Computed values

r²SCAN predicts that Zn4O3S [No. 121] (pressurized to 4 GPa) has a lattice parameter along the a axis of 4.741 Å, a c of 9.265 Å, a mass density of 5.447 g/cm3, an average nearest-neighbor distance ⟨d_NN⟩ of 2.003 Å, a shortest center-to-vertex distance in the S coordination polyhedron of 2.250 Å and a longest S–neighbour distance in the first coordination sphere of 2.250 Å.
r²SCAN predicts that MgAg2Al2 [No. 12] (biaxial ε_∥ = +2.4%, (001) plane) has a lattice parameter along the a axis of 13.58 Å, a unit cell dimension b of 4.561 Å, a c of 2.991 Å, a mass density of 5.513 g/cm3, an average nearest-neighbor distance ⟨d_NN⟩ of 2.749 Å and a shortest center-to-vertex distance in the Ag coordination polyhedron of 2.699 Å.